We ran transition-state theory on r2SCAN+rVV10 on the etch step (*O)3Si(OH) + HF(g) + HF(g) → (*O)3SiF + HF(g) + H2O(g) (HF replacing OH, with a second HF as the proton's relay) on amorphous SiO2 with 1.4 free OH per nm² (at the Si that starts bonded to O at 1.62, O at 1.64, O at 1.64 and O at 1.66 Å, whose 1.62 Å bond breaks, 1.45 nm² cell) (remark: this method missed its lab check on barriers; one patch of a glass that a learned potential made; one site of one small amorphous model; other bonds change too; the surface is metastable, as it has a lower form) and found that its log10 of the rate constant of crossing the barrier in s⁻¹ (from the adsorbed state, 25 °C) is -3.2, its log10 of the rate constant of crossing the barrier in s⁻¹ (from the adsorbed state, 250 °C) is 3.1 and its log10 of the rate constant of crossing the barrier in s⁻¹ (from the adsorbed state, 600 °C) is 6.4. We ran DFT-HSE06 on the Gd_{Pb} defect in Pb₂ZrTiO₆ (R3m) (Wyckoff 3a site, 9-fold coordinated by O, mean neighbour distance 2.77 Å) (remark: this charge state isn't settled) and found that its distance from the Gd atom to its nearest neighbour, O (charge +1) is 2.38 Å, its displacement of the Gd atom from the lattice site (charge +1) is 0.03 Å, its distance from the Gd atom to its nearest neighbour, O (charge 0) is 2.33 Å and its displacement of the Gd atom from the lattice site (charge 0) is 0.04 Å.